Computed values

With r2SCAN ΔSCF on r2SCAN+rVV10 geometries, we obtain for an In atom (in CH3In; bonded to C, and to 4 O of the surface) of the adsorbed product of the step O-H* + O-InMe2* → (O)2InMe* + CH4 (earlier: InMe3 binds at O-H and loses Me as CH4) on hydroxylated rutile SnO2(110), with 4.7 terminal OH and 4.7 bridging OH per nm² (coverage 0.78 per nm²) (remark: its lab check passed, but had no case like this; its calibration, in a metal, may not carry over; the product may have lower forms) an In 3d5/2 binding energy (referenced to the vacuum level of the adsorbate-free surface, calibrated to one measured line) of 450.34 eV.
With HSE06 ΔSCF on r2SCAN+rVV10 geometries, we obtain for a surface In atom (bonded to 5 O, and to F of the adsorbate; 1.0 Å below the adsorbate-free surface's top heavy atom; one of 2 alike) beside intact adsorbed MoF6 on bare bixbyite In2O3(111) (coverage 0.56 per nm²) (remark: its lab check passed, but had no case like this; partly dissociated, with a bond stretched by over 18%; its calibration, in a metal, may not carry over; at best metastable, as a reacted form is lower; a bond of the surface opens) an In 3d5/2 binding energy (referenced to the vacuum level of the adsorbate-free surface, calibrated to one measured line) of 449.54 eV.